DFT results

compound, space group, system, functional, remark, result
TaNi5, F-43m, -, r2SCAN meta-GGA, -, DOS within ~0.2 eV of EF 0.691 states/eV per atom
CaCrF6, "Fm-3m, No. 225", -, r2SCAN meta-GGA, -, DOS within ~0.2 eV of EF 0.931 states/eV per atom; spin polarization near the Fermi level 100 %; maximum local spin moment 2.010 Bohr magnetons
Heusler YPd2Sb, -, -, HSE06 hybrid DFT, -, DOS within ~0.2 eV of EF 0.178 states/eV per atom; average vF 6.123 10⁵ m/s; stiffness matrix element C11 114.6 GPa; stiffness matrix element C12 117.4 GPa; stiffness matrix element C44 41.86 GPa
RbTiBr3, "P6_3/mmc, No. 194", -2.4% biaxial strain in the (11-20) plane, DFT-LDA, -, DOS within ~0.2 eV of EF 0.488 states/eV per atom; maximum local spin moment 0.989 Bohr magnetons
CaZn, "Cmcm, No. 63", +3.6% shear strain between [100] and [010], WC, -, DOS within ~0.2 eV of EF 0.814 states/eV per atom
BaAgZn6, "P4/mmm, No. 123", -, DFT (PBEsol), -, DOS within ~0.2 eV of EF 0.501 states/eV per atom
Co2Se3, "R-3, No. 148", -, MS-PBEl, -, DOS within ~0.2 eV of EF 0.272 states/eV per atom; spin polarization near the Fermi level 26.24 %; maximum local spin moment 1.638 Bohr magnetons
TaNbNiAl, "F-43m, No. 216", on the lattice of TaMoNiAl, HSE06 hybrid DFT, -, DOS within ~0.2 eV of EF 1.076 states/eV per atom; maximum local spin moment 0.006 Bohr magnetons
Mo3GeSi5, "I4mm, No. 107", +2% biaxial strain in the (110) plane, SCAN, -, DOS within ~0.2 eV of EF 0.078 states/eV per atom
TiMo2TaSi4, "Pmm2, No. 25", -1.2% biaxial strain in the (100) plane, LAK, doubtful, DOS within ~0.2 eV of EF 0.395 states/eV per atom
IrHgO4, "P2/m, No. 10", -, HSE06 hybrid DFT, "doubtful: the run may have ended in a false, metastable or unconverged electronic or spin state", DOS within ~0.2 eV of EF 0.362 states/eV per atom
W3Pd2, I4/mmm, "+3% biaxial strain in the (110) plane, other dimensions held", DFT (PBEsol), -, DOS within ~0.2 eV of EF 0.785 states/eV per atom; ΔE vs. the undeformed cell 45.51 meV per atom; avg. in-plane stress (+ = tension) 14.96 GPa